Crystal  Symmetry  Case  Theory  Volume per atom [A^3/atom]
SrCd2As2  P-3m1  -0.8% uniaxial strain along [0001]  DFT-LDA  24.1
Cd6S2SeTe3  Cm  -  MS2  30.2
Mg2Se2Sn3Te3  Immm, no. 71  -  PET-MAD-S 1.6 (machine-learned potential)  28.0
GeMn4SiV2  P4/mmm, no. 123  -  HSE12  11.2
Hf2PtS2Se4  Cm  +2% uniaxial strain along [001]  rev-vdW-DF2  23.2
AlNaS4Si  I-4, no. 82  -  HSE  23.7
Li3NbS3Se  R3m, no. 160  -  PET-OMat-S (machine-learned potential)  29.0
O6Pb2WZn  Fm-3m, no. 225  -  AM05  12.6
BaClO  C2/m, no. 12  -  GGA-PBEsol  36.9
GeSe2  I-42d, no. 122  under biaxial strain of -1.5% in the (110) plane  MACE-MPA-0 (machine-learned potential)  28.4
Se6Sn5  R-3m, no. 166  under biaxial strain of +1% in the (0001) plane  rev-vdW-DF2  27.0
InO6Sc2Ti  R3, no. 146  at p = 2 GPa  GGA-PBEsol  11.5
Al2MgSiZn  I4mm, no. 107  under uniaxial strain of +3% in the [110] direction  DFT-LDA  17.3
Mg2O5Zn3  Imm2, no. 44  under biaxial strain of -3% in the (001) plane  GGA-PBEsol  11.6
FIRb  I4/mmm, no. 139  -  GGA-PBEsol  29.7
Mo2NbS8Sn  Amm2, no. 38  under uniaxial strain of -2.4% in the [001] direction  rVV10  20.2